[r2SCAN+rVV10] La₄Te₂Br₃ [P3̄m1]: work function of the lowest termination of the easiest face = 3.69 eV